WSSe (space group Cm, #8), As_Se center (site 4 of 4), dopant: As, 25% | PBE+D3(BJ) | cell length a: 25.39 Å | b: 3.217 Å | lattice parameter c: 5.544 Å | mean distance between the dopant and its 3 nearest neighbours: 2.556 Å | volume change per atom: -0.997 %